First-principles data

[harmonic transition-state theory on r2SCAN+rVV10//rev-vdW-DF2] cyclo[C(CH2CH3)(SiI2)CHCHCHCH]* -> cyclo[C(CH2CH3)(SiI)CHCHCHCH]* + I* on Si-terminated CoSi2(111) (remark: the same calculation in rev-vdW-DF2 missed its lab check on barriers; the saddle has no imaginary mode on a rigid slab): lg(k_fwd/s⁻¹) at 200 °C = 12.6, lg(k_fwd/s⁻¹) at 300 °C = 12.5, lg(k_fwd/s⁻¹) at 400 °C = 12.5, log10(k_rev/s⁻¹) at 300 °C, per site at unit coverages = 7.5
[B3LYP-D4/C-PCM with no outer waters] aqueous [Ga(C6H4O2)2(H2O)]⁻, trigonal bipyramidal, singlet, ligand bound by 4 phenolic O; ligand, in any protonation state: catecholate: highest harmonic vibrational frequency = 3803 1/cm
[DD-RSH-CAM] B-Ta2O5 (C2/c), substitutional Rh impurity at the Ta site: zero-phonon line energy E_ZPL for capture of an electron by the defect with charge -1 = 3.16 eV, structural relaxation energy after a defect of charge -1 captures an electron = 1.58 eV, average phonon energy ⟨ħω⟩ for electron trapping at a defect of charge -1 = 55 meV, S (Huang–Rhys, lower bound) for e⁻ capture at q = -1 = 28.7, classical activation energy for non-radiative electron capture by a centre of charge -1 = 0.40 eV, emission peak energy for radiative electron capture in charge state -1 = 1.58 eV
[HSE06 hybrid DFT] vacant O site in amorphous In–Ga–Zn oxide (In:Ga:Zn = 3:1:1), mean over samples (remark: a learned potential made the glass; not checked against measurements; the RPA puts such levels lower in energy; some of its traps are shallow in r2SCAN, and may ionise in a larger cell): E_CBM − ε(+2/0), each charge state in its own ground-state site = -0.43 eV
[HSE06 + one-dimensional multiphonon theory] zinc-blende SiGe (F-43m), Sb on Si's site next to interstitial H, an ordered alloy, net spin 0 μB at charge +2 and 1 μB at charge +1, in a metastable form at charge +1 (remark: one charge is never the lowest (negative U); the pair isn't bound at some charges; from an extrapolated curve; other routes probably dominate; such values missed their lab check badly, and real capture can be far faster): electron trapping cross-section at 300 K, direct multiphonon mechanism, trap charge +2 before capture = 2e-20 cm², electron trapping cross-section at 150 K, direct multiphonon mechanism, trap charge +2 before capture = 6.2e-23 cm², electron trapping cross-section at 450 K, direct multiphonon mechanism, trap charge +2 before capture = 8.7e-19 cm², nonradiative electron capture coefficient at 300 K, direct multiphonon emission, for a center initially in charge state +2 = 4e-13 cm³/s, activation energy of the electron capture cross-section near 300 K, charge state +2 = 0.24 eV
[r2SCAN-D4/SMD//B3LYP-D4 with 12 explicit outer waters] ionization of the monoanion [TeO(HO2)(OH)4]⁻ to the dianion [TeO2(HO2)(OH)3]²⁻ and H⁺ in aqueous media, ligand, in any protonation state: peroxide (remark: the same calculation in ωB97M-V/SMD missed its lab check; the method's mean absolute error on like measurements is 2.6 log units): pK_a at 25 °C = 8.5
[rev-vdW-DF2] OH adsorbed on the Ir(111) surface precovered with 11.6 × 10^14 F atoms/cm², 1.03 nm² cell (remark: this method missed its lab check on clean surfaces): reaction energy of formation from gaseous H2O and gaseous H2 = -0.25 eV, shift in adsorption energy vs. the clean surface (positive if weaker) = -0.45 eV
[ωB97M-V//ωB97X-D3(BJ)] gaseous MnH(CO)4, name: tetracarbonylhydridomanganese: Mn 3d character of the vertically ionized orbital = 78 %, O 2p character of the vertically ionized orbital = 12 %, C 2p character of the vertically ionized orbital = 9 %, root-mean-square (RMS) radius of the orbital from which the electron is removed in vertical ionization = 1.4 Å